DFT results

Compound  Symmetry  Functional  Result
C18H16BrS8  P-1  r2SCAN+rVV10  electronic density of states at the Fermi level N(EF) 0.11 per eV per atom
CsYGeS3  No. 11  r2SCAN + spin-orbit coupling  energy separation of the spin-split valence bands 0.00 meV; valence-band spin-splitting coefficient α 0.00 eV Å; conduction-electron spin splitting 0.00 meV; spin-splitting strength α in the conduction band 0.00 eV Å